Formula & Symmetry & Case & Theory & Remark & Result \\
\hline
Hf2MoNi & P4/mmm & - & SCAN & - & calculated band-gap energy 0.00 eV \\
Nb$_{2}$WTiC$_{4}$ & Cm, No. 8 & - & DFT-r2SCAN & - & density 8.711 g cm⁻³; mean nearest-neighbour (NN) spacing 2.195 Å; lattice constant a 7.602 Å; lattice parameter b 3.004 Å; lattice constant c 7.796 Å; lattice angle β of the conventional cell 94.41 ° \\
Au2CdSnTe4 & I-42m & - & PET-MAD-S 1.6 (machine-learned potential) & without LO-TO splitting & highest phonon wavenumber at q = 0 (without LO–TO splitting) 170 cm^-1 \\
Te$_{5}$Se$_{3}$O$_{18}$ & R3, No. 146 & - & r²SCAN+D3(BJ) & - & volume per atom 13.5 Å³ per atom \\
Ca$_{2}$AuAg & P4/mmm, No. 123 & - & DFT-r2SCAN & - & average DOS within approximately ±0.2 eV of the Fermi level 0.686 states/eV per atom; mean magnitude of the group velocity on the Fermi surface 6.352 10⁵ m/s; G$_{H}$ 19.56 GPa; isotropic Young's modulus in the Voigt–Reuss–Hill (VRH) scheme 51.68 GPa; elastic tensor component C$_{11}$ 75.61 GPa; elastic tensor component C$_{12}$ 31.35 GPa \\
Be$_{2}$Zn$_{3}$CdSe$_{2}$Te$_{4}$ & C2, No. 5 & uniaxially strained by +2% along [100], zero transverse strain & TASK & - & calculated band-gap energy 2.50 eV \\
Sc$_{3}$HgGa$_{2}$ & P4/mmm, No. 123 & - & DFT-PBEsol & - & elastic tensor component C$_{33}$ 100.7 GPa; elastic tensor component C$_{44}$ 69.08 GPa; polycrystalline Poisson's ratio ν (Hill average) 0.314; longitudinal sound speed in the polycrystalline material 4.430 km s⁻¹; polycrystalline transverse sound velocity 2.308 km s⁻¹; Debye temperature derived from elastic moduli 287.9 K \\
CaPd$_{2}$Pt$_{2}$Ag & Imm2, No. 44 & - & DFT-r2SCAN & - & bulk modulus K 142 GPa \\